First-principles data

According to r2SCAN with HSE06 band edges, Ni on Mg's site in AgMgVO4 [Pnma] has a transition level below conduction band (0/-1) of 0.61 eV, a transition level above valence band (-1/-2) of 3.74 eV and a transition level below conduction band (-1/-2) of 0.07 eV.
At the r2SCAN+rVV10 shifted to the HSE06 gap level, Na$_{2}$TiSnCl$_{8}$ [P2/m] shows a refractive index at 589 nm of 1.48.
At the r2SCAN meta-GGA level, a random solid solution of Cu$_{0.25}$Mg$_{0.75}$WO$_{4}$ [P2/c] shows a mean sizes of spin moments in atomic spheres (Cu) of 0.70 μB.
According to HSE06 hybrid DFT, La$_{4}$Mn$_{6}$O$_{19}$ [I23] has a sizes of the largest moments within atomic spheres (Mn) of 2.80 μB and a sizes of the largest moments within atomic spheres (O) of 0.42 μB.
At the r2SCAN meta-GGA level, LaOsRhB$_{2}$ [F222] shows a field gradient Vzz (Os) of 35.2 ×10²¹ V/m², a field gradient's asymmetry (Os) of 0.12, a quadrupole coupling size (Os) of 731 MHz and a highest NQR line (Os) of 366 MHz.
At the r2SCAN with HSE06 band edges level, interstitial Cu (Cu$_\text{i}$) in cristobalite-type boron phosphate [I$\bar{4}$] (remark: further charges may be stable) shows a zero phonon line (electron capture at charge +2) of 7.45 eV, a relaxation energy (electron capture at charge +2) of 0.97 eV, a mean phonon energy (electron capture at charge +2) of 100 meV, an emission peak if radiative (electron capture at charge +2) of 6.48 eV and an emission width at 300 K (electron capture at charge +2) of 0.75 eV.
When CaSO4 (anhydrite, Cmcm) is measured, the thermal conductivity is 5.1 W/(m K) (298 K, average of literature measurements, mostly 20-35 C). At the r2SCAN meta-GGA level, CaSO4 [P6422] (at 300 K) shows a lattice thermal conductivity (c) of 3.8 W/(m K).
At the r2SCAN with spin–orbit coupling level, CaMnB4 [Cmmm] shows an orbital moments (spins along b, Mn) of -0.003 μB and an orbital moments (spins along a, Mn) of -0.004 μB.
At the r2SCAN+U+rVV10 level, In2CrSnBr6 [P-1] shows a mean electron effective mass of 1.20 electron masses.
According to r2SCAN meta-GGA, the Mössbauer hyperfine parameters of 197Au in TiCuAuIn [F$\bar{4}$3m] has a quadrupole splitting (Au) of -0.05 mm/s, a field gradient Vzz (Au) of -0.50 ×10²¹ V/m² and a field gradient's asymmetry (Au) of 0.00.
At the r2SCAN meta-GGA level, Cu2InAlSe3S [P1] shows a hole polaron mass of 0.94 m_e.
At the HSE06 with spin–orbit coupling level, holes in Sr2SnO2Se2 [C2/m] shows a Seebeck coefficient at 900 K (doping 1e+18 per cm³) of 748 μV/K, a Seebeck coefficient at 900 K (doping 1e+19 per cm³) of 550 μV/K, a Seebeck coefficient at 900 K (doping 1e+20 per cm³) of 352 μV/K and a Seebeck coefficient at 900 K (doping 1e+21 per cm³) of 159 μV/K.
At the r2SCAN meta-GGA level, the 197Au Mössbauer spectrum of Sc3Ag2Au [P4/mmm] shows a quadrupole splitting (Au) of -0.68 mm/s, a field gradient Vzz (Au) of -6.38 ×10²¹ V/m² and a field gradient's asymmetry (Au) of 0.00.
At the r2SCAN meta-GGA level, the 197Au Mössbauer spectrum of Ba5Au2In [I4/mcm] shows a quadrupole splitting (Au) of 1.86 mm/s, a field gradient Vzz (Au) of 16.4 ×10²¹ V/m² and a field gradient's asymmetry (Au) of 0.67.
At the r2SCAN meta-GGA level, Cu$_{3}$P (cuprous phosphide) [P$\bar{3}$m1] shows a lowest plasmon of 16.89 eV and a width of hyperbolic range of 0.00 eV.
According to r2SCAN meta-GGA, Mg$_{3}$Si$_{9}$B$_{36}$C [R3m] (T = 300 K) has a median speed (heat carriers) of 2.4 km/s.